Simulation summary

According to r²SCAN, As substituting for Si at the coincidence interface of B20 CoSi(001) with N-terminated TiN(111) (substituting for Si 1.0 Å from the interface plane, one solute atom per 1.15 nm², matched at 6:15 surface cells, rotated by 0°, TiN strained by 1.5% and -2.4%) (remark: not checked against measurements; an idealized interface, with no sites tried inside the TiN; r2SCAN probably overstates its magnetism; may not be fully relaxed; the host has moments that may be an artifact; the interface was relaxed in a higher electronic state) has an E$_{seg}$ vs. substitutional solute in bulk CoSi (E$_{seg}$ < 0: segregation favored) of -0.58 eV. According to PBEsol, P substituting for Si at the coincidence interface of B20 CoSi(001) with O-terminated α-quartz SiO2(0001) (one solute atom per 1.54 nm², matched at 8:7 surface cells, rotated by 0°, SiO2 strained by 2.9% and 1.8%) (remark: not checked against measurements; an idealized interface, with no sites tried inside the SiO2; the partner has distorted; the host has moments that may be an artifact; the interface was relaxed in a higher electronic state) has a min E$_{seg}$ vs. substitutional solute in bulk CoSi (E$_{seg}$ < 0: segregation favored) of -0.46 eV.